Q: What does harmonic transition-state theory on RPBE//rev-vdW-DF2 give for the surface reaction CHCHCCHCHCHC(a) → CHCCHCHCHC(a) + CH(a) on NiSi(010) terminated by both Ni and Si atoms (cell with b < a < c) (remark: the surface itself rearranges; the barrier may be too low, as DFT didn't follow the whole path)?
A: The log10(k1/s⁻¹), forward step, T = 200 °C is 1.5, the log10(k1/s⁻¹), forward step, T = 300 °C is 3.6, the log10(k1/s⁻¹), forward step, T = 400 °C is 5.1 and the 300 °C reverse rate constant per site at unit coverages, log10(k/s⁻¹) is 5.7.

Task: estimate the r2SCAN molecular dynamics result for the recoil ejection of SiF from the surface of Si(100)-(2×1), with one F on each dimer atom (kick 50° from the outward normal at a random open azimuth to the group SiF as a whole, which has 3 Si-Si bonds to the surface and whose Si lies 1.51 Å below the highest atom, 1.18 nm² cell at 0 K, one trajectory after a recoil of 7.925 eV, the departing fragment being the kicked atoms with any ligands that hung on them, less any that have broken away) (remark: may be off, as the trajectory didn't conserve energy well).
Answer: maximum backward pull on the departing fragment 2.73 eV/Å and rise of the departing fragment at the maximum attractive force 0.86 Å

Q: What does optB88-vdW//rev-vdW-DF2 give for the reaction Ta(CH3)3Cl2* → Ta(CH2)(CH3)2Cl2* + H* on Al-terminated Al3Ta(110) precovered with 7.2 Cl per nm² (1.4 nm² cell) (remark: the same calculation in rev-vdW-DF2 missed its lab check on clean surfaces' barriers; the layer has a lower arrangement that the search missed; the surface itself rearranges; counts from the reactant's rearranged layer; may include a further rebuilding of the surface; a lower path may have been missed)?
A: The transition-state energy referenced to the vapour-phase reactant is 0.78 eV.

Q: What does PBEsol + Landauer transport give for Ag solute at the Σ13(431)[-111] symmetric tilt grain boundary of fcc Cu (substituting for Cu, 3.07 solute atoms per nm²) (remark: the same calculation in r2SCAN missed its lab check on pure metals' clean boundaries; may not be converged)?
A: The increase in resistance-area product over the clean boundary is 0.027 fΩ m², the RA is 0.168 fΩ m², the electron reflection coefficient R (mean) is 16.3 % and the Landauer conductance per unit area is 0.9697 ×10¹⁵ S/m².

Task: estimate the DFT-PBEsol result for the band of the bend of OH bonded to Si (the lower in wavenumber of 2 such; one mode per cell) at the reacting site after the step Hf-O-H* + InMe3 → Hf-O-InMe2* + CH4 (earlier: HfCl4 binds at O-H and loses Cl as HCl, then H2O replaces the grafted group's Cl with OH, releasing HCl (three times)) on α-cristobalite SiO2(101) slab bearing 4.9 single silanols (≡Si-OH) per square nanometer of surface (1.6 nm² cell) (remark: such values missed their lab check in r2SCAN+rVV10; noisy force constants; the product may have lower forms).
Answer: harmonic frequency ω 1067 cm-1

Q: What does LAK on r2SCAN geometries give for an O atom (bonded to 2 In and 1 Ga at 1.85 to 2.14 Å) in non-crystalline In–Ga–Zn oxide with [In]:[Ga]:[Zn] = 1:4:1 (defect-free, quenched sample 5) (remark: such values missed their lab check; a learned potential made the glass; the sign means little, as η is near 1)?
A: The electric quadrupole coupling constant C_Q of the O-17 nucleus is -4.82 MHz.

Q: What does DFT-HSE06 give for a complex of a N interstitial defect and Nb replacing Hf in baddeleyite-type HfO2 (in its lowest form at each charge) (remark: not checked against measurements)?
A: The relaxation volume in charge state 0 is 3.3 Å³, the rate of change of formation energy with (001) in-plane biaxial tensile strain at charge 0 is 77 meV/% and the strain derivative of the defect formation energy under uniaxial tension along [100], charge state 0 is -13 meV/%.

Task: estimate the r2SCAN+rVV10 + harmonic transition-state theory on rescaled r2SCAN geometries and vibrations result for Cl_i migration in Si3Ti5 in No. 193 (in the fastest direction, along [001], under 1 bar of Cl2, as if the solution stayed dilute and no compound formed) (remark: not checked against measurements; one saddle of the network is mostly a move of host atoms, with an assumed prefactor; beyond the dilute limit, so only a formal value).
Answer: log10 permeability in atoms/(m·s) at 100 °C 1.9, log10 permeability in atoms/(m·s) at 400 °C 8.5 and log10 permeability in atoms/(m·s) at 800 °C 11.6

Q: What does r2SCAN molecular dynamics give for one impact of a neutral 50 eV Ar atom on clean amorphous Al2O3 surface (incident along the normal, on a line that passes 0.79 Å from O 0.6 Å below the top and 0.88 Å from Al 1.2 Å below the top, slab at 0 K, depths below the host's highest atom, negative above it) (remark: one trajectory, not a mean; a learned potential made the glass)?
A: The ΔE_pot at 31.6 fs is 17.94 eV, the ΔE_pot at 52.6 fs is 27.52 eV, the ΔE_pot at 79.8 fs is 29.62 eV, the ΔE_pot at 101.3 fs is 25.58 eV, the ΔE_pot at 139.3 fs is 22.11 eV and the ΔE_pot at 157.9 fs is 20.51 eV.

Task: estimate the r2SCAN+rVV10 result for a neutral Zn atom on Ga's site in bare GaAs(110) with an in-plane strain of +3.0% (1.44 nm² cell).
Answer: Bader charge of the Zn atom in the top atomic layer 0.54 e, Bader charge of Zn in the second atomic layer 0.56 e, QTAIM charge of the Zn atom in the third atomic layer 0.57 e, q(Zn), Bader, 4th atomic layer 0.58 e and Bader partial charge on zinc in the 6th atomic layer 0.58 e

Q: What does DFT-r2SCAN give for Mg on Zr's site in monoclinic ZrO2 in P21/c (net spin 0 μB at charge 0 and 1 μB at charge -1) (remark: one charge is never the lowest (negative U); one vibration describes it poorly; such values missed their lab check)?
A: The ħω_eff, charge state q = 0, along the 0/-1 configuration coordinate is 82 meV and the ħω_eff, charge state q = -1, along the 0/-1 configuration coordinate is 34 meV.

Q: What does DFT-PBEsol give for zinc blende GaN with Li on 4.17% of the cation sites and Ta on 4.17% of the cation sites (stress-free, one quasi-random Ga44Li2Ta2N48 cell) (remark: not checked against measurements)?
A: The energy relative to the wurtzite phase is 41.8 meV per formula unit.

Q: What does DFT-HSE06 give for V_O defect in the interface region of a-Al2O3 on a-SiO2 (0.9 Å into the amorphous SiO2 from interface 1, total charge 0, reaction: Si-Si + a free H atom → Si• + H-Si, or a bridge of H) (remark: one path at one site in one model; not checked against measurements)?
A: The activation energy of the reverse reaction is 0.36 eV.

Q: What does DFT-r2SCAN give for an O atom (bonded to 2 In and 1 Ga; 2.80 Å from the defect) at an O vacancy (charge 0; the missing O was bonded to 3 In; nearest metals In at 1.7 Å, In at 2.0 Å, In at 2.3 Å, Ga at 3.0 Å and Ga at 3.5 Å) in amorphous In-Ga-Zn oxide (In:Ga:Zn = 3:2:1) (remark: not checked against measurements; a learned potential made the glass; with the core hole its sign may differ)?
A: The initial-state O 1s binding energy relative to the average for oxygen in the defect-free film is 0.20 eV and the O 1s binding energy shift in the initial-state approximation, relative to the same atom without the defect is 0.22 eV.

Q: What does binary-encounter-Bethe (BEB) theory on Hartree-Fock orbitals with an ωB97M-V threshold give for gaseous RhS (name: rhodium monosulfide) (remark: not checked against measurements)?
A: The electron-impact total ionization cross section (TICS) at 10 eV is 0.467 Å², the electron-impact total ionization cross section (TICS) at 12 eV is 1.55 Å², the electron-impact total ionization cross section (TICS) at 15 eV is 3.23 Å², the electron-impact total ionization cross section (TICS) at 20 eV is 5.53 Å², the electron-impact total ionization cross section (TICS) at 30 eV is 8.22 Å² and the electron-impact total ionization cross section (TICS) at 50 eV is 10.1 Å².

Q: What does DFT-HSE06 give for Cu replacing Ge in rutile GeO2 in No. 136 (charge +1, spin 2, about C2v symmetry, nucleus: Cu with 6 O at 1.90 to 1.98 Å, part of the defect and with the most spin) (remark: transition-metal guests' couplings missed their lab check; much of the isotropic part may be the PAW potential's error; the orbital term is left out, and may be large)?
A: The isotropic hyperfine coupling constant a_iso for ⁶³Cu is -160 MHz.

Task: estimate the PBEsol on rescaled r2SCAN geometries result for one additional Cl atom incorporated in an amorphous Ir45Ta55 matrix (in one cell, at the highest saddle of the easiest endless path, with nearby atoms Ta 2.35, Ir 2.38, Ta 2.38, Ta 2.39, Ir 2.50, Ta 2.91 Å away, without zero-point energy) (remark: not checked against measurements; a most stable site has a host atom moved to another place, and a lower one may have been missed; for H in metallic glasses such barriers are mostly above the measured ones; a learned potential made the glass).
Answer: diffusion activation energy ED 1.84 eV

Q: What does RPBE ΔSCF on r2SCAN+rVV10 geometries give for a W atom (bonded to 5 Cl, and to 2 Mo of the surface) of intact adsorbed WCl5 on pristine Mo(110) (coverage 0.89 per nm²) (remark: its lab check passed, but had no case like this; its calibration, in a metal, may not carry over; at best metastable, as a reacted form is lower; less sure for a transition metal in a compound)?
A: The EB(W 4f7/2) (EF = 0, calibrated to one experimental line) is 31.65 eV.

Q: What does LAK on r2SCAN geometries give for an O atom (neighbours Ga at 1.86 Å (which has 3 O), Ga at 1.88 Å (5 O), Ga at 1.96 Å (5 O); 3.44 Å from the defect) at an O vacancy holding one H (charge 0; as H on metal; the missing O was bonded to 3 Ga and 1 Zn; nearest metals Ga at 1.6 Å, Ga at 1.9 Å, Ga at 2.0 Å, Zn at 2.6 Å and Ga at 3.5 Å) in amorphous Ga-Zn-O with Ga:Zn = 5:1 (remark: not checked against measurements; a learned potential made the glass; this form is never the stable one in HSE06)?
A: The ¹⁷O isotropic hyperfine coupling constant is -68.6 MHz, the smallest-magnitude principal value of the ¹⁷O hyperfine tensor is -59.2 MHz, the principal ¹⁷O HFCC (middle in magnitude) is -59.7 MHz and the ¹⁷O hyperfine coupling Azz (largest-magnitude principal value) is -86.8 MHz.

Task: estimate the r2SCAN with semicore states result for an O atom (bonded to 3 In and 1 Zn at 2.00 to 2.27 Å) in amorphous In-Ga-Zn oxide (In:Ga:Zn = 2:1:3) (defect-free, quenched sample 3) (remark: such values missed their lab check; a learned potential made the glass).
Answer: electric quadrupole coupling constant C_Q of the O-17 nucleus 4.22 MHz

Task: estimate the LDA on r2SCAN+rVV10 geometries result for a ferroelectric Pca2_1 HfO2(001) film sandwiched between Cr(110) electrodes under short-circuit conditions (8 cation planes thick, bcc Cr strained to fit the film, abrupt single-domain model, polarization counted from cubic fluorite) (remark: the same calculation in r2SCAN+rVV10 missed its lab check; the electrode is strained by up to 5.4%; sensitive to spin; includes any change in the interface's bonding).
Answer: change in electron barrier height on polarisation reversal (pointing away from the electrode minus towards it) -0.16 eV

Task: estimate the harmonic transition-state theory on RPBE//rev-vdW-DF2 result for the reaction SiI2OCH(CH3)2* → SiIOCH(CH3)2* + I* on Si/Ti-terminated C54-TiSi2(131) (axes a < b < c).
Answer: log10(k1/s⁻¹), forward step, T = 200 °C 12.2, log10(k1/s⁻¹), forward step, T = 300 °C 12.3, log10(k1/s⁻¹), forward step, T = 400 °C 12.3 and 300 °C reverse rate constant per site at unit coverages, log10(k/s⁻¹) 1.7

Task: estimate the PBEsol ΔSCF on r2SCAN+rVV10 geometries result for a surface Pd atom (bonded to 9 Pd, and to Hf of the adsorbate; level with the adsorbate-free surface's top heavy atom; one of 3 alike) beside intact adsorbed HfCl4 on bare Pd(111) (coverage 0.95 per nm²) (remark: its lab check passed, but had no case like this).
Answer: EB(Pd 3d5/2) (EF = 0, calibrated to one experimental line) 335.20 eV and ΔBE(Pd 3d5/2) vs. the substrate peak 0.12 eV

Q: What does harmonic transition-state theory on RPBE//rev-vdW-DF2 give for the reaction Ir(C2H4)2(Cp)* → Ir(C2H4)2* + (Cp)* on Si-terminated IrSi(011) (axes b < a < c) (remark: the barrier may be far too high, as the path may not begin at the reactant's lowest pose; DFT didn't follow the whole path)?
A: The 300 °C reverse rate constant per site at unit coverages, log10(k/s⁻¹) is -6.5 and the log10 of the reactive sticking probability at 300 °C is -12.7.